Simulation summary

[ωB97M-V//ωB97X-D3(BJ)] gas-phase oxidative addition of HF to RhH(CO)3 to form RhH2F(CO)3 (remark: this method missed its lab check on transition metals' reaction enthalpies): ΔHr(T = 298 K) = 47.3 kJ/mol, Gibbs free energy of reaction at 100 °C and 1 bar = 99.0 kJ/mol, Gibbs free energy of reaction at 200 °C and 1 bar = 113.1 kJ/mol, Gibbs free energy of reaction at 300 °C and 1 bar = 127.2 kJ/mol, Gibbs free energy of reaction at 400 °C and 1 bar = 141.3 kJ/mol
[r2SCAN meta-GGA] amorphous In-Ga oxide (In:Ga = 2:1), Ga atom (bonded to 4 O at 1.84 to 1.90 Å), defect-free, quenched sample 5 (remark: such values missed their lab check; a learned potential made the glass): nuclear quadrupole coupling constant C_Q of ⁷¹Ga = 15.9 MHz, ηQ = 0.60
[harmonic transition-state theory on rev-vdW-DF2] surface reaction AlH(CH3)2Cl* + RuCl(CO)3* ⟶ Al(CH3)2Cl* + RuHCl(CO)3* on the Al/Ru-terminated RuAl(110) slab (remark: this method missed its lab check on barriers; the path's real top is probably higher; only an estimate, as no saddle converged): log10 of the forward reaction rate per site in s⁻¹ at unit coverages and 200 °C = -6.2, log10 of the forward reaction rate per site in s⁻¹ at unit coverages and 300 °C = -2.7, log10 of the forward reaction rate per site in s⁻¹ at unit coverages and 400 °C = -0.2, 300 °C reverse rate constant per site at unit coverages, log10(k/s⁻¹) = -2.1
[ωB97M-V/C-PCM//B3LYP-D4] Si-N cleavage reaction in silicon nitride wet etching by aqueous OH⁻ (model cluster SiF3-NHSiH3), 2 further explicit waters, etchant at 1 mol/L, associative path (remark: this method missed its lab check; in ωB97M-V/SMD it lies below a neighboring minimum, so is no barrier from that side): ΔG(TS3, Si–N cleavage + H transfer) vs. separated reactants at 25 °C = -33.5 kJ/mol
[r2SCAN meta-GGA] NbN (space group Fm-3m), in hydrostatic tension (remark: in r2SCAN the structure is unstable, or nearly so, even before it's strained): smallest niobium–nitrogen separation at maximum stress between atoms that were neighbours at zero strain = 2.56 Å, longest Nb-N distance at maximum stress among pairs that are neighbours in the undeformed lattice = 2.56 Å
[r2SCAN meta-GGA] zinc-blende AlAs, complex formed by H at an interstitial site and H at an interstitial site, charge 0, nearly D2d symmetry, atom: one of the defect's two H, with 1 H as neighbours: on-site force constant along the stiffest axis (all other atoms fixed) = 29.4 eV/Å², second-largest eigenvalue of the single-atom Hessian (all other atoms frozen) = 1.62 eV/Å², smallest eigenvalue of the on-site force-constant matrix with all other atoms held fixed = 0.35 eV/Å², ΔZPE (H − D, harmonic approximation) = 55 meV
[HSE06 ΔSCF on r²SCAN+rVV10 geometries] bare monoclinic HfO2(001), Ti atom (bonded to 4 Cl, and to O of the surface) of intact adsorbed TiCl4, coverage 0.95 per nm² (remark: not checked against measurements; the surface is metastable, as it has a lower form; at best metastable, as a reacted form is lower; less sure, as electrons probably drifted into a level that the hole pulls down; less sure for a transition metal in a compound): Ti 2p3/2 BE shift from Ti with 4 bonded Cl neighbors in TiCl4 vapor = -1.30 eV
[PBEsol on HSE06 geometries] alpha-Al2O3 (space group R-3c), Ge on Al's site next to Ge on Al's site, charge +1, spin 1/2, about C3 symmetry, nucleus: Al with 6 O at 1.83 to 2.00 Å, 3.4 Å from the atom with the most spin, mean of 3 alike (remark: this charge is never the stable one; the isotropic part lacks core polarization): ²⁷Al isotropic hyperfine coupling constant = 6.34 MHz, axial part b of the aluminum-27 hyperfine interaction (A∥ = A_iso + 2b) = 0.81 MHz
[RPBE] lattice diffusion of Cl in fcc Rh (remark: the same calculation in r2SCAN missed its lab check): relative energy of substitutional Cl, referenced to the most stable Cl state there = 0.00 eV, relative energy of the substitutional Cl–vacancy pair on Rh sites, referenced to the most stable Cl state there = 0.46 eV, relative energy of the Cl interstitial or interstitialcy, referenced to the most stable Cl state there = 2.36 eV
[ωB97X-D3(BJ)] the gas-phase ligand exchange Ga(C2H5)3 + In(CH3)3 → Ga(C2H5)2(CH3) + In(C2H5)(CH3)2: change in entropy from reactants to products at 298 K and 1 bar = 13.1 J/(mol K), ZPE correction to ΔH_rxn = 0.5 kJ/mol
[HSE06 hybrid DFT] zinc-blende GaAs, Fe at an interstitial site, charge +1, spin 3/2, about C3v symmetry, nucleus: As with 4 Ga at 2.47 to 2.49 Å and 1 Fe at 2.88 Å, 2.88 Å from the atom with the most spin, mean of 3 alike (remark: the isotropic part lacks core polarization; in a test radical the isotropic part was over 25% off the all-electron value): arsenic-75 hyperfine tensor eigenvalue with the smallest absolute value = 20.2 MHz, intermediate-magnitude principal value of the ⁷⁵As hyperfine tensor = 24.1 MHz, largest-magnitude principal value of the ⁷⁵As hyperfine tensor = 25.3 MHz
[r2SCAN meta-GGA] BP (F-43m) with Te on 1.56% of the P sites (6.7×10²⁰ cm⁻³), periodic array of neutral dopants, at the undoped r2SCAN lattice, no spin-orbit coupling (remark: not checked against measurements): dopant scattering strength for electrons 0.04 eV from the band edge at scattering vector 0.69 Å⁻¹, as rms matrix element times cell volume = 19 eV Å³